Task: estimate the LAK on r2SCAN geometries result for F-43m 3C-SiC with N impurities filling 6.25% of the Si sites (N_N = 3.0×10²¹ cm⁻³) (periodic array of neutral dopants, at the undoped r2SCAN lattice, site symmetry 3m, no spin-orbit coupling) (remark: not checked against measurements; the valence band edge is ill-defined).
Answer: theoretical mean energy of the majority-spin N p level in the gap (above the valence band edge) 1.17 eV, theoretical bottom of the majority-spin N p level in the gap (above the valence band edge) 0.92 eV, theoretical top of the majority-spin N p level in the gap (above the valence band edge) 1.41 eV, filling of the majority-spin N p level in the gap 100 % and share on N of the majority-spin N p level in the gap 36 %